Computed values

AlCl3 adsorbed on bare Ni(100), coverage 1.04 per nm², intact / rev-vdW-DF2 (remark: at best metastable, as a reacted form is lower in r2SCAN+rVV10) / shortest bond from adsorbate Al to surface Ni: 2.31 angstrom
otherwise hydrogen-saturated 2×1 silicon (001) surface, band of the antisymmetric N-H stretch of NH2 bonded to Ge (one mode per cell) at the reacting site after the step NH3(g) → NH2* + H* (at the two atoms of one dimer (bare Ge and bare Ge)), 2.4 nm² cell / PBEsol (remark: the product may have lower forms) / harmonic frequency ω: 3495 cm⁻¹
α-Al2O3 (R-3c), V_{O}–Si_{Al} pair, in its lowest form at each charge / r2SCAN (remark: the supercell may bias an open shell's anisotropy; not checked against measurements) / algebraically smallest eigenvalue of P_ij, the elastic dipole tensor, in the -2 charge state with E_F at the valence-band edge (positive if the crystal expands): 3.7 eV / elastic dipole P_mid (intermediate eigenvalue, positive for outward expansion of the crystal), charge -2, E_F = VBM: 20.6 eV / elastic dipole tensor, max. principal value (q = -2, E_F at VBM, > 0 for expansion): 37.3 eV
amorphous Si3N4 with 4.3 NH2 and 4.3 NH per nm², reaction WF6 → WF5* + F* at a full inhibitor layer of acetic acid (bound by AcOH + NH2* → C2H3O2* + NH3; 4.3 per nm²), less one molecule per cell,, 1.16 nm² cell, gas at 10 Pa / transition-state theory on rev-vdW-DF2//r2SCAN+rVV10 (remark: not checked against measurements; its edge-sharing tetrahedra may be unusually reactive; one patch of a glass that a learned potential made; the slab has a lower form; with estimated vibrations) / activation energy for reaction out of the adsorbed state from the Arrhenius equation at 400 °C: 0.69 eV / base-10 logarithm of the unimolecular rate constant from the adsorbed state in s⁻¹ at 400 °C: 7.6 / log10(k_−1/s⁻¹) for the reverse step at 400 °C: 4.7 / log10 of the one-way (forward) rate per site in s⁻¹ at 400 °C, with no reverse reaction: -2.3
ferroelectric LiTaO3, B_{i} center / DD-RSH-CAM / nearest-neighbor B-O distance (charge state +3): 1.35 angstrom / nearest-neighbor B-O distance (charge state +1): 1.47 angstrom / nearest-neighbor B-O distance (charge state -1): 1.40 angstrom
HfZrO4 (P2_1), Si_{Zr} center, an ordered alloy, with the pure elements as reservoirs / r2SCAN with HSE06 band edges (remark: not checked against measurements) / midgap formation energy: 4.65 eV / most stable charge state with the Fermi level at midgap: 0.00 e
Pca2₁ HfO2 with 3.12% Co on cation sites, compensated by vacancies on 1.56% of O sites, stress-free, one quasi-random Hf31CoO63 cell, uniform polarization reversal with the polar and spacer layers swapping roles / PBEsol (remark: not checked against measurements; another path to the same state is lower) / ΔE_sw (switching barrier): 99.0 meV per formula unit
an isolated pair of neutral Li and Tc atoms, lowest electronic state found, relative to the separate atoms / scalar-relativistic PBE0 (remark: not checked against measurements) / interaction energy at a separation of 0.35 Å: 797.6 eV / interaction energy at a separation of 0.4 Å: 565.0 eV / interaction energy at a separation of 0.45 Å: 407.0 eV / interaction energy at a separation of 0.5 Å: 298.7 eV / interaction energy at a separation of 0.6 Å: 170.0 eV / interaction energy at a separation of 0.7 Å: 102.3 eV
reaction of adsorbed H2O with adsorbed O to form 2 adsorbed OH on aluminum-terminated Al3Ti(110) / rev-vdW-DF2 (remark: not checked against measurements) / reaction energy with each species adsorbed separately: -0.20 eV
aqueous [AlF2(OH)(H2O)3] complex, octahedral, singlet / ωB97M-V/SMD//B3LYP-D4 with no outer waters / highest occupied molecular orbital (HOMO) energy: -10.550 eV / orbital energy of the possibly diffuse LUMO: 0.493 eV / continuum-model energy of solvation: -176.0 kJ/mol / dipole moment μ: 10.35 D
freestanding (011)-oriented antipolar Pbca HfO2 thin film with a thickness of 8 cation layers, indexed on a 10.0 × 5.2 × 5.0 Å cell, with 3 H2O taken up on each face per 72 Å² cell / r2SCAN+rVV10 (remark: not checked against measurements; sensitive to the arrangement of H) / unsigned vacuum potential jump ΔV_vac between opposite faces: 0.01 eV / ΔIP vs. bare film (bulk VBM reference, mean of both surfaces): -0.12 eV
GeSi3 (P-4m2), Ni on Si's site, an ordered alloy, on the 1c site with 4 Si neighbours at a mean 2.36 Å / r2SCAN with HSE06 band edges (remark: unreliable, as a larger cell changes the relaxation energy greatly; this method missed its lab check on levels) / average phonon energy ⟨ħω⟩ for hole trapping at a defect of charge -1: 31 meV
amorphous In-Ga-Zn-O (In:Ga:Zn = 1:1:2), Zn atom (bonded to 4 O; 3.58 Å from the defect) at an O vacancy (charge +2; the missing O was bonded to 1 In, 1 Ga and 2 Zn; nearest metals Zn at 1.7 Å, In at 2.3 Å, Ga at 2.5 Å, Zn at 3.1 Å and Zn at 3.3 Å) / r2SCAN (remark: not checked against measurements; a learned potential made the glass; includes a lasting rearrangement of the glass; without the cell's charged background, about 0.2 eV higher per unit of positive charge; with the core hole its sign may differ) / Zn 1s binding energy shift in the initial-state approximation, relative to the Zn mean in the pristine film: 0.40 eV / initial-state ΔBE(Zn 1s) vs. the same atom without the defect: 0.24 eV
Li (Im-3m) / RPBE (remark: not checked against measurements) / total Fermi surface area, summed over both spins: 31.6 Å⁻² / mean Fermi velocity v_F: 8.75 ×10⁵ m/s / electronic density of states at the Fermi energy, N(E_F): 0.474 states/(eV atom)
InGaZnO4 (amorphous, low density, 5.53 g/cm³), O atom (bonded to 2 In and 1 Zn; 3.30 Å from the defect) at an O vacancy holding one H (charge -1; as H on metal; the missing O was bonded to 3 In and 1 Ga; nearest metals Ga at 2.0 Å, In at 2.2 Å, In at 2.3 Å, In at 2.7 Å and In at 3.0 Å) / LAK on r2SCAN geometries (remark: such values missed their lab check; a learned potential made the glass; metals trap two of the electrons, and in HSE06 such forms are almost never as stable as charge +1) / NQCC C_Q for ¹⁷O: 4.10 MHz
gas-phase reaction RuCpEt(CO)2 → RuEt(CO)2 + Cp / CCSD(T)//PBE0-D3(BJ) (remark: not checked against measurements) / bond dissociation enthalpy at 298 K: 398.3 kJ/mol
free pair of neutral carbon and osmium atoms, lowest electronic state found, head-on collision, by centre-of-mass energy / scalar-relativistic Hartree-Fock (remark: not checked against measurements; lacks spin-orbit coupling, which matters here) / internuclear separation at closest approach for E = 1 eV: 1.381 angstrom / internuclear separation at closest approach for E = 3 eV: 1.321 angstrom / internuclear separation at closest approach for E = 10 eV: 1.203 angstrom / internuclear separation at closest approach for E = 30 eV: 1.046 angstrom / internuclear separation at closest approach for E = 100 eV: 0.842 angstrom
homogeneous gas-phase silylation step HfI4 + Si2H6 → Hf(SiH3)I3 + SiH3I / ωB97X-D3(BJ) / ΔS of reaction at 1 bar and 298 K: 25.6 J/(mol K) / zero-point vibrational energy contribution to the heat of reaction: -0.5 kJ/mol
sphalerite-structure AlN:(Ca,Zr) with 16.7 at.% Ca and 16.7 at.% Zr relative to all cations, stress-free, one quasi-random Al32Ca8Zr8N48 cell / r2SCAN+rVV10 / effective coordination number of aluminum: 3.9 / average bond distance of Al to its bonded neighbors: 1.912 angstrom / effective coordination number of zirconium: 4.0 / average bond distance of Zr to its bonded neighbors: 2.070 angstrom / effective coordination number of calcium: 4.0 / average bond distance of Ca to its bonded neighbors: 2.286 angstrom
initially bare monoclinic ZrO2(-111), after replacing 6.8 O per nm² by 2 Cl each, removal of one surface atom as ZrCl4(g), 1.33 nm² cell / r2SCAN+rVV10 (remark: not checked against measurements; a rebuilt layer, which a real surface needn't reach; an upper bound) / E_removal (easiest site found, any ligands from the surface): 1.13 eV
excess Sb atom in non-crystalline SiO2, mean over cells' lowest sites / PBEsol on r2SCAN geometries (remark: not checked against measurements; a learned potential made the glass) / transition level ε(2+/3+) measured from the VBM: 0.50 eV / transition level ε(+/2+) measured from the VBM: 1.32 eV / transition level ε(0/+) measured from the VBM: 2.57 eV / transition level ε(-/0) measured from the VBM: 4.38 eV
bixbyite In2O3 (Ia-3), Ga on In's site, on the 8a site with 6 O neighbours at a mean 2.18 Å / HSE06 (remark: this charge state isn't settled) / nearest-neighbor Ga-O distance (charge state +2): 1.87 angstrom / Ga displacement from the ideal lattice site, charge state +2: 0.32 angstrom / nearest-neighbor Ga-O distance (charge state 0): 2.05 angstrom / Ga displacement from the ideal lattice site, charge state 0: 0.00 angstrom
Rh (Fm-3m), (111) surface, 15.4 Å slab, relaxed in the 1×1 cell, cut between atomic planes 2.19 Å apart, for the Rh atom 2.14 Å below the outermost atom / r2SCAN / z − z_bulk (z along the outward surface normal): -0.01 angstrom / in-plane displacement from the bulk position: 0.00 angstrom / Bader effective charge Q: 0.05 e / nearest-neighbor Rh-Rh distance: 2.645 angstrom
amorphous SiO2 with 4.1 OH per nm², reaction [C4H10O3P]* + Ru(dmbd)(CO)3 → [C4H10O3P]Ru(dmbd)(CO)2* + CO (Ru(dmbd)(CO)3 = tricarbonyl(2,3-dimethylbutadiene)ruthenium) at a full inhibitor layer of butylphosphonic acid (bound by BuPO3H2 + OH* → PC4H10O3* + H2O; 3.4 per nm²), 1.45 nm² cell, gas at 10 Pa / transition-state theory on r2SCAN+rVV10 (remark: not checked against measurements; one patch of a glass that a learned potential made; the slab has a lower form; with estimated vibrations) / Arrhenius-form activation energy for release of the gaseous product from the surface at 250 °C: 0.22 eV / log10(A_des / s⁻¹) for the gaseous product at 250 °C: 13.2 / log10 of the desorption rate constant of the gaseous product in s⁻¹ at 250 °C: 11.1
pristine RuAl(110), reacted Ta(NMe2)5 (split into C8H24N4Ta (on Al and Ru), C2H5N (on Al and Ru) and H (on Ru)), coverage 1.00 per nm² / r2SCAN on r2SCAN+rVV10 geometries (remark: other products may be lower) / work function after adsorption: 2.99 eV
Si-H cleavage by OH⁻(aq) in Si(SiH3)3-H (cluster model for Si), 3 further explicit waters, etchant at 1 mol/L, associative path / B3LYP-D4/C-PCM (remark: this method missed its lab check) / increase in Gibbs energy at 25 °C across the pair of points setting the barrier in ωB97M-V: 85.6 kJ/mol
the first transition state in the aqueous cleavage of the Si-O bond of Si(OH)3-OSi(OH)3 (a cluster model of SiO2) by F⁻, 4 further explicit waters, etchant at 1 mol/L, associative path; at this point: Si-F forms / ωB97M-V/SMD//B3LYP-D4 / Wiberg bond order between the central Si and the leaving O: 0.69 / net atomic charge of the silicon centre from intrinsic atomic orbitals: 1.91 e / partial charge on the leaving oxygen from intrinsic atomic orbital analysis: -1.02 e / Wiberg bond index (WBI) for the incipient Si–F bond: 0.24
gas-phase reaction HN(CH3)2 + SiH(OSiH3)3 → H2 + Si(OSiH3)3(N(CH3)2), second reactant: a molecular model of a hydride; surface modeled: silica / r2SCAN-D4//ωB97X-D3(BJ) (remark: not checked against measurements) / heat of reaction ΔH at 298 K: -71.7 kJ/mol
interstitial Co solute atom in hydrogen-containing amorphous silicon nitride (SiN:H, 20% H), charge +3, Fermi level at mid-gap, mean over cells' lowest sites / PBEsol on r2SCAN geometries (remark: not checked against measurements; the glass is a bond-switching model; charge or spin leaves the guest in some cells; this method may prefer other sites) / heat of solution relative to bulk Co: 5.97 eV / E_sol vs. isolated Co atom: 0.15 eV
β-ZrF4(100) surface, reaction Zr* + F* + Hhfac(g) → Zr(hfac)* + HF(g) at a top Zr atom (originally bonded to 6 F), 1.54 nm² cell / RPBE//r2SCAN+rVV10 (remark: not checked against measurements) / ligand uptake energy (negative = exothermic): 0.62 eV
layer of Sc adatoms on the (111) surface of Al3Sc with mixed Al-Sc termination, 1.16 nm² cell / RPBE//rev-vdW-DF2 (remark: not checked against measurements; lies above a mixture of thinner and denser layers in rev-vdW-DF2; the program warned about an electronic state) / integral formation energy per adsorbate at 3.4 nm⁻², Sc(s) reference: 0.27 eV / integral formation energy per adsorbate at 5.2 nm⁻², Sc(s) reference: 0.22 eV
step MoO2I2* + H* → MoO2I* + HI* on Mo(110) with a preadsorbed H coverage of 10.7 nm⁻², 1.12 nm² cell / harmonic transition-state theory on rev-vdW-DF2 (remark: this method missed its lab check on clean surfaces' barriers; it may split as it lands; only an estimate, as no saddle converged; may be too fast, as any rise to the separated fragments isn't counted) / log10 of the forward reaction rate per site in s⁻¹ at unit coverages and 200 °C: -11.7 / log10 of the forward reaction rate per site in s⁻¹ at unit coverages and 300 °C: -7.3 / log10 of the forward reaction rate per site in s⁻¹ at unit coverages and 400 °C: -4.2